First-principles data

Q: What does HISS give for H-decorated P_Si near the (001) Si–Si4O5N2 interface (1.0 Å from interface 1 on the Si side) (remark: one site in one model; shallow levels aren't counted)?
A: The most stable defect charge state with the Fermi energy at the top of the silicon valence band is 2 e and the q at EF = E_CBM of Si is 0.00 e.

Task: estimate the r2SCAN meta-GGA result for near-interface N_Si in the SiO2/Si(001) system (depth 1.4 Å in Si (interface 2), site coordinated by 4 Si) (remark: one site in one model; shallow levels aren't counted).
Answer: most stable defect charge state with the Fermi energy at the top of the silicon valence band 0.00 e and q at EF = E_CBM of Si -1 e